Simulation summary

formula  space group  method  remark  result
HfO2  Pbcn  r²SCAN  -  electron mass (along c) 0.70 m_e; electron mass (along a) 1.1 m_e; electron mass (along b) 1.2 m_e
Y2Ni4GaSn3  P-4m2  r²SCAN  -  mean Bader basin volume (Y) 16.3 Å³; mean Bader basin volume (Ni) 16.5 Å³; mean Bader basin volume (Ga) 17.1 Å³; mean Bader basin volume (Sn) 22.4 Å³
C10H12F6NO2P  P-1  r²SCAN+rVV10 shifted to the HSE06 gap  -  refractive index at long wavelengths 1.70; electronic permittivity 2.90; refractive index at 589 nm 1.77; birefringence at long wavelengths 0.412; birefringence at 589 nm 0.494; Abbe number 11
SrCu4F12  Im-3  r²SCAN  metallic, and in good metals electrons carry most of the heat  bulk over shear modulus 0.99; longitudinal sound speed 4.89 km/s; transverse sound speed 3.21 km/s; mean sound speed 3.52 km/s; Debye temperature 444 K; minimum lattice thermal conductivity 1.1 W/(m K)
La2Ru2Cu  Immm  r²SCAN  -  mean Bader basin volume (La) 21.5 Å³; mean Bader basin volume (Ru) 22.2 Å³; mean Bader basin volume (Cu) 17.4 Å³
Nb2WPd  Cmmm  r²SCAN  -  formation energy -0.17 eV per atom
V3Fe  P4/mmm  r²SCAN  -  states at the Fermi level per eV per atom of its element (V 3d) 0.63; states at the Fermi level per eV per atom of its element (Fe 3d) 0.28
Y8PtP3Se4  R-3m  r²SCAN  -  interband ε2 (3 eV) 7.3; interband ε2 (5 eV) 7.6